compound, space group, system, functional, remark, result
"α-Al₂O₃ (surface orientation (1-102), no adsorbates)", -, "ordered monolayer of the thiol C10H5F17S (R-SH → RS* + H*, R = 1H,1H,2H,2H-perfluorodecyl, H* on a surface anion), 2.05 molecules per nm², 1 per cell", BEEF-vdW on rev-vdW-DF2 geometries, not checked against measurements, monolayer formation energy per molecule from the uncoated substrate and the vapor (negative values favorable) -1.91 eV
hexagonal lanthanum(III) oxide, -, "Cu at the La position, charge +2, spin 1, about C1 symmetry, nucleus: O with 5 La at 2.67 to 2.78 Å and 2 O at 2.95 to 2.98 Å, with the most spin, mean of 2 alike", PBEsol on HSE06 geometries, "a lower, rearranged state exists", isotropic part of the ¹⁷O hyperfine tensor -9.71 MHz; A_dip(¹⁷O) (A∥ = A_iso + 2A_dip) -40.1 MHz; ¹⁷O nuclear quadrupole coupling e²Qq/h -9.38 MHz; Voronoi spin population of the atom 0.577 electrons
"bare θ-TaN(0001), ending in Ta", -, "reacted acetic acid (split into C2H3O (on Ta), O (on Ta) and H (on Ta)), coverage 1.12 per nm²", r2SCAN on r2SCAN+rVV10 geometries, "the surface is metastable, as it has a lower form; other products may be lower", work function (WF) of the surface with the adsorbed species 4.49 eV
cyclo[C(CH₂CH₃)CH₂CH₂CHCH]* → EtCpH* + H* on Ir(100), -, EtCpH: 1-ethylcyclopentadiene, harmonic transition-state theory on RPBE//rev-vdW-DF2, -, "log10 of the forward rate constant in s⁻¹ at 200 °C 11.8; log10 of the forward rate constant in s⁻¹ at 300 °C 12.0; log10 of the forward rate constant in s⁻¹ at 400 °C 12.2; log10(k_rev/s⁻¹) at 300 °C, per site at unit coverages 4.9"
amorphous indium-zinc oxide (1:2 In:Zn), -, nearest metal to an H on metal at an O vacancy holding one H (charge +1), LAK on r2SCAN geometries, such values missed their lab check; a learned potential made the glass; some sites include a lasting rearrangement of the glass, "magnitude of the ⁶⁷Zn quadrupole coupling constant C_Q, averaged over 18 sites where the metal is Zn 18.9 MHz; smallest absolute ⁶⁷Zn NQCC (C_Q) of 18 sites with Zn in that position 7.7 MHz; ⁶⁷Zn NMR quadrupolar coupling magnitude abs(C_Q), highest of 18 Zn sites 29.6 MHz; variability (1 SD) in the magnitude of the ⁶⁷Zn QCC (C_Q) across 18 Zn-occupied sites 6.3 MHz"
"O vacancy with 2 of its neighboring O swapped for 2 N, near the a-HfO₂/a-Al₂O₃ interface", -, 0.1 Å into the amorphous Al2O3 from interface 1, HSE, one site in one model; this method missed its lab check, "isotropic 177Hf hyperfine splitting constant of the atom bearing the most spin density, in the -1 charge state 295.5 MHz"
HfN, Fm-3m, Be on N's site, optB86b-vdW on r2SCAN geometries, not checked against measurements, solution energy of Be relative to bulk Be and N₂ 4.61 eV
interstitial Si near the interface of HfO2/SiO2 on Si(001), -, "2.2 Å into the amorphous SiO2 from interface 2, the first interface of SiO2 with HfO2, bonded to 4 O at charge +2, bonded to 2 O at charge 0", HSE, one site in one model; includes a wider rearrangement of the stack; the defect moves or rebonds away from this site; not converged with the cell's size; its depth differs with its charge; this method missed its lab check, "disproportionation energy U_eff for 2 D^q → D^(q+1) + D^(q−1), q = +1 -1.14 eV"